When Br6HfLi2 (P-31m) is calculated with rVV10, the frequency of the lowest Γ-point optical mode (negative values denote imaginary frequencies) is 60.64 cm^-1.